First-principles data

Calculations on a (110)-oriented surface of Hf5BN4 (I4/m) with r²SCAN yield a work function Φ of 2.3 eV.

Calculations on a (11-23)-oriented surface of Ba3O (R-3) with r²SCAN yield a work function Φ of 2.6 eV.

Calculations on a (3-2-12)-oriented surface of Cu4Al3 (R-3) with r²SCAN yield a work function Φ of 4.7 eV.

With r²SCAN, we obtain for a (101)-oriented surface of CaGaP (Pnma) a work function Φ of 3.0 eV.

With r²SCAN, we obtain for a (110)-oriented surface of Os2NbGa (Fm-3m) a work function Φ of 4.6 eV.

Calculations on a (210)-oriented surface of CaSmGa (Pnma) with r²SCAN yield a work function Φ of 3.0 eV.

Calculations on a (111)-oriented surface of Heusler Co2FeGe with r²SCAN yield a work function Φ of 4.7 eV.

With r²SCAN, we obtain for a (10-10)-oriented surface of Ni2ZnSi2 (P-3m1) (spin-unpolarized) a work function Φ of 4.6 eV.